DFT results

- Sn3InN (Pm-3m): r2SCAN density 7.226 g/cm³, mean distance to the nearest neighbour 2.605 Å, lattice constant a 4.812 Å, mean distance from the Sn site to its 2 nearest neighbours 2.406 Å
- intermetallic Rh3Cu2Ag2 (I4mm): r2SCAN density 10.93 g/cm³, mean distance to the nearest neighbour 2.632 Å
- sodium zinc phosphide Na4ZnP2 (R-3m): HSE06 density 2.073 g/cm³, mean distance to the nearest neighbour 2.610 Å, lattice constant a 4.981 Å, lattice constant c 24.52 Å, mean distance from the P site to its first shell of neighbours 2.208 Å
- Cd3Hg3TeS3Se2 (Cm): r2SCAN density 6.459 g/cm³, mean distance to the nearest neighbour 2.603 Å, lattice constant a 18.71 Å, lattice constant b 4.321 Å, lattice constant c 8.628 Å, β of the conventional cell 103.3 °
- Hf2GeSiO8 (I-4): r2SCAN density 8.147 g/cm³, mean distance to the nearest neighbour 1.781 Å, lattice constant a 4.780 Å, lattice constant c 10.45 Å
- intermetallic Hf4FeZn3 (P4/mmm), antiferromagnetic order between adjacent (100) planes: PBEsol density 12.04 g/cm³, mean distance to the nearest neighbour 2.769 Å
- intermetallic W5TaNi2 (P-4m2): r2SCAN density 17.01 g/cm³, mean distance to the nearest neighbour 2.528 Å, lattice constant a 4.912 Å, lattice constant c 4.926 Å, mean distance from the Ta site to its 14 nearest neighbours 2.861 Å
- Xe (Im-3m), P = 4 GPa: HSE06+D3 density 5.003 g/cm³, mean distance to the nearest neighbour 3.840 Å, shortest distance from Xe to another atom 3.840 Å [lab value: Xe (solid, Fm-3m) at ambient pressure: density = 3560 kg/m³ (solid)]
- intermetallic Nb2Co8NiGa (P3m1): PBEsol density 9.353 g/cm³, mean distance to the nearest neighbour 2.389 Å, lattice constant a 4.641 Å, lattice constant c 7.477 Å, mean distance from the Ga site to its 16 nearest neighbours 2.722 Å
- Au9Li2Cu (Cmmm): r2SCAN density 15.88 g/cm³, mean distance to the nearest neighbour 2.726 Å, lattice constant a 4.000 Å, lattice constant b 12.05 Å, lattice constant c 8.031 Å, mean distance from the Li site to its 12 nearest neighbours 2.750 Å
- Nb5W2 (R-3m): r2SCAN density 11.41 g/cm³, mean distance to the nearest neighbour 2.768 Å, lattice constant a 4.613 Å, lattice constant c 19.71 Å, mean distance from the Nb site to its first shell of neighbours 2.957 Å
- BaSrSbBr (R3m): HSE06 density 4.410 g/cm³, mean distance to the nearest neighbour 3.357 Å, lattice constant a 4.911 Å, lattice constant c 23.08 Å, mean distance from the Br site to its 6 nearest neighbours 3.532 Å